| Compound | Space group | Case | Method | Remark | Result | measured |
|---|---|---|---|---|---|---|
| cubic Sc<sub>3</sub>MgN | Pm-3m | - | DFT (PBE) | - | shear modulus G 49 GPa; elastic modulus 125 GPa | - |
| orthorhombic Ca<sub>2</sub>AsF | Pmmn | - | r2SCAN meta-GGA | - | volume per atom 22.3 Å³/atom | - |
| tetragonal Rb<sub>2</sub>SiBrF<sub>5</sub> | P4/nmm | - | DD-r2SCANH with spin-orbit coupling | - | calculated band gap E<sub>g</sub> 8.74 eV | - |
| orthorhombic Mg<sub>6</sub>PtO<sub>8</sub> | Pmmm | - | r2SCAN meta-GGA | - | ρ 5.13 g cm⁻³; energy above the convex hull of competing phases 43 meV atom⁻¹; cohesion energy 5.06 eV/atom | - |
| rhombohedral Ag<sub>2</sub>TcI<sub>6</sub> | R-3 | - | r2SCAN+rVV10 | - | ρ 6.09 g cm⁻³; energy above the convex hull of competing phases 7 meV atom⁻¹; cohesion energy 2.64 eV/atom | - |
| rhombohedral U<sub>2</sub>AsS | R-3m | - | r2SCAN meta-GGA | - | maximum on-site magnetic moment 2.33 μB; μ_0M_s 0.67 T; Fermi-level spin polarization magnitude 18 %; energy gain of the FM state over the most stable alternative spin configuration 29 meV per magnetic atom | - |
| orthorhombic LiMnF<sub>3</sub> | Fddd | - | r2SCAN meta-GGA | - | calculated smallest direct band-gap energy E<sub>g</sub>,dir 3.56 eV | - |
| orthorhombic LuTeF | Pnma | - | HSE06 hybrid DFT | - | calculated smallest direct band-gap energy E<sub>g</sub>,dir 2.84 eV | - |
| tetragonal BaBe<sub>2</sub>N<sub>2</sub> | P4/mbm | - | HSE06 hybrid DFT | - | calculated band gap E<sub>g</sub> 1.46 eV | - |
| eta-Mn3N2 | I4/mmm | transition: Néel | PBE linear response | - | linear-response Curie–Weiss temperature Θ<sub>CW</sub> -965 K; magnon band width W<sub>mag</sub> (linear-response method) 316 meV; spin-wave velocity (linear response) 60.3 km s⁻¹ | Curie-Weiss temperature = -1070 K |
| triclinic WI<sub>2</sub>Cl<sub>4</sub> | P-1 | - | HSEsol | - | calculated smallest direct band-gap energy E<sub>g</sub>,dir 0.75 eV; ρ 4.46 g cm⁻³; energy above the convex hull of competing phases 72 meV atom⁻¹ | - |
| CsCuFe2S4 | C2 | - | r2SCAN meta-GGA | - | maximum on-site magnetic moment 3.35 μB; μ_0M_s 0.00 T; energy gain of the FM state over the most stable alternative spin configuration -515.9 meV per magnetic atom | - |
| tetragonal elemental bismuth (Bi) | I4<sub>1</sub>/amd | - | r2SCAN+rVV10 | - | ρ 10.55 g cm⁻³; cohesion energy 2.48 eV/atom; density of states at the Fermi energy 0.521 per eV per atom | Bi (R-3m): cohesive energy = 2.15 eV per atom (0 K); Bi (phase not stated): density = 9.8 g/cm³ (solid phase) |
| tetragonal Sc<sub>2</sub>MgGe<sub>2</sub> | P4/mbm | - | DFT (PBEsol) | - | total magnetic moment per atom 0.00 μB per atom | - |
| rhombohedral lutetium chromite (LuCrO<sub>3</sub>) | R3c | - | r2SCAN+U | - | formation enthalpy -3.13 eV/atom | - |
| cubic Li<sub>2</sub>PdPb | Fm-3m | - | r2SCAN meta-GGA | - | volume per atom 16.1 Å³/atom | - |
| hcp In | P63/mmc | no spin | DFT (PBE) | - | formation enthalpy 0.01 eV/atom | - |
| tetragonal NaW<sub>2</sub>O<sub>6</sub> | P4/mmm | - | r2SCAN meta-GGA | - | formation enthalpy -2.34 eV/atom | - |
| GdMgPt2 | P63/mmc | - | DFT (PBE) | - | formation enthalpy -1.01 eV/atom | - |
| rhombohedral Mg<sub>4</sub>ZnO<sub>5</sub> | R-3m | - | r2SCANh | - | volume per atom 9.3 Å³/atom | - |
| trigonal LiBiSe<sub>2</sub> | P-3m1 | - | HSEsol | - | volume per atom 23.5 Å³/atom | - |
| orthorhombic calcium metatantalate (CaTa<sub>2</sub>O<sub>6</sub>) | Pmc2<sub>1</sub> | - | r2SCAN meta-GGA | - | calculated band gap E<sub>g</sub> 3.53 eV | CaTa2O6 (phase not stated): band gap = 4.0 eV |
| YbAuGe | P63/mmc | - | r2SCAN, harmonic | - | lowest zone-center optical phonon frequency from r2SCAN (imaginary modes shown as negative) -48 cm^-1; frequency of the top phonon branch at Γ at the r2SCAN level, ignoring LO-TO splitting 196 cm^-1; ω<sub>min</sub> at cell-doubling q-points (r2SCAN, negative if imaginary) -37 cm^-1; softest unstable phonon frequency calculated with the r2SCAN functional (negative, or 0 if there is none) -48 cm^-1; maximum phonon frequency (r2SCAN) 219 cm^-1 | - |
| tetragonal LaEuNi<sub>4</sub>P<sub>4</sub> | P4/mmm | - | r2SCAN meta-GGA | - | shear modulus G 65 GPa; elastic modulus 164 GPa | - |
| monoclinic LiBa<sub>2</sub>GaS<sub>4</sub> | P2<sub>1</sub>/m | - | r2SCAN+rVV10 | - | formation enthalpy -1.85 eV/atom | - |
| orthorhombic GeSiS<sub>4</sub> | I222 | - | HSE06 hybrid DFT | - | calculated band gap E<sub>g</sub> 3.32 eV | - |
| Sr6NiZn3 | C2/m | - | r2SCAN meta-GGA | - | total magnetic moment per atom 0.00 μB per atom | - |
| SrLaNiO4 | Cmmm | - | r2SCAN meta-GGA | - | ρ 6.40 g cm⁻³; cohesion energy 5.77 eV/atom | - |
| orthorhombic KCu<sub>2</sub>F<sub>5</sub> | Cmmm | - | r2SCAN meta-GGA | - | volume per atom 12.8 Å³/atom | - |
| cubic disodium acetylide (Na<sub>2</sub>C<sub>2</sub>) | Pa-3 | - | r2SCAN meta-GGA | - | formation enthalpy 0.13 eV/atom | Na2C2 (I41/acd): formation enthalpy = 4.1 kcal/mol |
| orthorhombic caustic soda (NaOH) | P2<sub>1</sub>2<sub>1</sub>2<sub>1</sub> | - | DFT (PBE) | - | total magnetic moment per atom 0.00 μB per atom | - |
| NiAl3O6 | P1 | - | r2SCAN+U | the magnetic order is undecided | total magnetic moment per atom 0.10 μB per atom | - |